Calculated properties

Q: What does PBEsol ΔSCF on r2SCAN+rVV10 geometries give for an I atom (in I3Ti; bonded to Ti) of reacted TiI4 (split into I3Ti (on Co and Si) and I (on Co and Si)) on clean Si-Co-Si trilayer-terminated CoSi₂(111) (θ = 0.91 nm⁻²) (remark: its lab check passed, but had no case like this; other products may be lower)?
A: The I 3d5/2 core-level binding energy (CLBE, Fermi-level reference, aligned to one measured peak) is 618.76 eV.

Task: estimate the HSE06 ΔSCF on r2SCAN+rVV10 geometries result for an I atom (bonded to Si of the surface) of reacted TiI4 (split into ClI3Ti (with Cl from the slab, with no bond to the surface) and I (on Si)) on Si(100)-(2×1) with the dangling bond of every dimer atom saturated by one Cl (θ = 0.85 nm⁻²) (remark: its lab check passed, but had no case like this; other products may be lower).
Answer: EB(I 3d5/2) (adsorbate-free surface E_vac = 0, calibrated to one experimental line) 625.03 eV

Q: What does r2SCAN ΔSCF on r2SCAN+rVV10 geometries give for an I atom (bonded to Hf, and to Zr of the surface; I-Hf 2.95 Å, I-surface Zr 3.06 Å) of intact adsorbed HfI4 on bare m-ZrO₂(1̄11) surface (θ = 0.75 nm⁻²) (remark: its lab check passed, but had no case like this)?
A: The EB(I 3d5/2) (adsorbate-free surface E_vac = 0, calibrated to one experimental line) is 624.32 eV.

Q: What does PBEsol ΔSCF on r2SCAN+rVV10 geometries give for an I atom (bonded to Si, and to Al of the surface; one of 2 alike) of intact adsorbed SiH2I2 on bare Al(111) (coverage 0.91 per nm²) (remark: its lab check passed, but had no case like this)?
A: The I 3d5/2 core-level binding energy (CLBE, Fermi-level reference, aligned to one measured peak) is 619.50 eV.

Q: What does PBEsol ΔSCF on r2SCAN+rVV10 geometries give for an I atom (bonded to Ti of the surface) of reacted SiH2I2 (split into H2ISi (on O) and I (on Ti)) on hydroxyl-covered anatase TiO₂(001) with a terminal OH density of 4.7 × 10¹⁴ cm⁻² (θ = 0.78 nm⁻²) (remark: its lab check passed, but had no case like this; the real surface's full reconstruction is left out; other products may be lower)?
A: The EB(I 3d5/2) (adsorbate-free surface E_vac = 0, calibrated to one experimental line) is 624.19 eV.